Computed values

HSE06 run on PbSnTe2 (R3m), +2.4% strain applied along the [1-100] axis finished: mean transverse strain = -0.762 %
HSE06 run on Ge2Si3Sn (P3m1), -0.8% strain applied along the [0001] axis finished: mean transverse strain = 0.131 %
PBEsol run on alpha-Ti, +2% strain applied along the [0001] axis finished: mean transverse strain = -0.604 %
r²SCAN run on Sn4SSe3 (R-3m), -2.4% uniaxial strain along [1-100] finished: mean transverse strain = 0.767 %
r2SCAN+D3(BJ) run on NiTe (R-3m), +1% strain applied along the [1-100] axis finished: mean transverse strain = -0.321 %
r²SCAN run on LiNbO3-type ZnTiO3 (R3c), +0.8% uniaxial strain along [1-100] finished: mean transverse strain = -0.269 %
r²SCAN run on CaGeN (P4/nmm), +2% strain applied along the [001] axis finished: mean transverse strain = -0.371 %
r²SCAN run on MgPb3S5Sn (R3m), -1.2% strain applied along the [0001] axis finished: mean transverse strain = 0.412 %